Task: estimate the GGA-PBE result for HgZnTe2 (R3m).
Answer: volume 33 Å³/atom

Q: What does GGA-PBE give for AlGa$_3$ (P4/mmm, #123) (remark: without LO-TO splitting)?
A: The top optical phonon is 220 cm-1.